DFT results

Calculations on Sc on Hf's site next to Sc on Hf's site in monoclinic HfO2 (space group P21/c) with DFT-HSE06 (remark: the host may rearrange around Sc_Hf–Sc_Hf(+2); the host may rearrange around Sc_Hf(+1)) yield a binding energy E$_{b}$ (Fermi level at the host's own trapped hole's level, energy cost of separating the pair) of 1.36 eV. Calculations on N at the O position neighboring C at the O position in monoclinic gallia with DFT-HSE06 (remark: C_O–N_O(+4) may not be converged; the host may rearrange around C_O–N_O(+4)) yield a binding energy E$_{b}$ ((C$_\text{O}$-N$_\text{O}$)$^{4+}$ formed from C$_\text{O}^{4+}$ + N$_\text{O}^{0}$, energy cost of separating the pair) of 0.86 eV. With DFT-r2SCAN, we obtain for an interstitial H atom neighboring an As antisite on the Ga site in gallium(III) arsenide a binding energy E$_{b}$ ((As$_\text{Ga}$-H$_\text{i}$)$^{+}$ formed from As$_\text{Ga}^{0}$ + H$_\text{i}^{+}$, energy cost of separating the pair) of 1.27 eV and a binding energy E$_{b}$ ((As$_\text{Ga}$-H$_\text{i}$)$^{-}$ formed from As$_\text{Ga}^{0}$ + H$_\text{i}^{-}$, energy cost of separating the pair) of 0.99 eV. Calculations on a missing O atom neighboring Ga at the Hf position in ordered Hf$_{0.5}$Zr$_{0.5}$O$_{2}$ (space group Pc) (long-range-ordered alloy) with DFT-r2SCAN yield a binding energy E$_{b}$ ((Ga$_\text{Hf}$-v$_\text{O}$)$^{2+}$ formed from Ga$_\text{Hf}^{0}$ + v$_\text{O}^{2+}$, energy cost of separating the pair) of 0.77 eV, a binding energy E$_{b}$ ((Ga$_\text{Hf}$-v$_\text{O}$)$^{+}$ formed from Ga$_\text{Hf}^{-}$ + v$_\text{O}^{2+}$, energy cost of separating the pair) of 1.13 eV, a binding energy E$_{b}$ ((Ga$_\text{Hf}$-v$_\text{O}$)$^{-}$ formed from Ga$_\text{Hf}^{-}$ + v$_\text{O}^{0}$, energy cost of separating the pair) of 1.26 eV, a binding energy E$_{b}$ ((Ga$_\text{Hf}$-v$_\text{O}$)$^{2-}$ formed from Ga$_\text{Hf}^{-}$ + v$_\text{O}^{-}$, energy cost of separating the pair) of 1.25 eV and a binding energy E$_{b}$ ((Ga$_\text{Hf}$-v$_\text{O}$)$^{3-}$ formed from Ga$_\text{Hf}^{-}$ + v$_\text{O}^{2-}$, energy cost of separating the pair) of 1.36 eV. Calculations on Fe at the Ga position neighboring F at the N position in gallium(III) nitride with DFT-HSE06 yield a binding energy E$_{b}$ (E$_{F}$ at the VBM, energy cost of separating the pair) of 0.05 eV, a binding energy E$_{b}$ (E$_{F}$ at midgap, energy cost of separating the pair) of 0.57 eV, a binding energy E$_{b}$ (E$_{F}$ at the CBM, energy cost of separating the pair) of 0.70 eV and a binding energy E$_{b}$ (neutral pair from neutral constituents, energy cost of separating the pair) of 1.14 eV. Calculations on a missing O atom neighboring N at the O position in baddeleyite (zirconium oxide) with DFT-r2SCAN (remark: N_O–v_O(+6) may not be converged) yield a binding energy E$_{b}$ ((N$_\text{O}$-v$_\text{O}$)$^{6+}$ formed from N$_\text{O}^{4+}$ + v$_\text{O}^{2+}$, energy cost of separating the pair) of -0.68 eV. With DFT-HSE06, we obtain for O at the N position neighboring C at the N position in aluminium nitride a binding energy E$_{b}$ (E$_{F}$ at midgap, energy cost of separating the pair) of 0.64 eV, a binding energy E$_{b}$ (E$_{F}$ at the CBM, energy cost of separating the pair) of -0.21 eV and a binding energy E$_{b}$ (neutral pair from neutral constituents, energy cost of separating the pair) of 4.26 eV. Calculations on an O interstitial neighboring Ge at the Al position in corundum (aluminium oxide) with DFT-HSE06 (remark: the host may rearrange around O_i(+2)) yield a binding energy E$_{b}$ (E$_{F}$ at the VBM, energy cost of separating the pair) of -0.46 eV. Calculations on a missing La atom neighboring Si at the La position in A-lanthanum(III) oxide with DFT-HSE06 (remark: the host may rearrange around Si_La–v_La(-4); Si_La–v_La(-4) may not be converged; Si_La–v_La can rearrange into a lower defect) yield a binding energy E$_{b}$ (E$_{F}$ at the CBM, energy cost of separating the pair) of 0.27 eV.